Simulation summary

When Pd/Ni/Rh(111), 100 °C is calculated with RPBE harmonic vibrations, the M-CO stretch of top-site CO is 391 cm-1.

When Pt3Ag on Re(0001) at 180 °C and −0.5% strain is calculated with RPBE harmonic vibrations, the M-CO stretch of top-site CO is 437 cm-1 and the C–O stretching frequency of atop CO is 2037 cm-1.

We ran RPBE harmonic vibrations on the Au3Pd/Pd/Pt(111) heterostructure subjected to −1% strain at T = 150 °C and found that its M-CO stretch of top-site CO is 396 cm-1 and its C–O stretching frequency of atop CO is 2060 cm-1.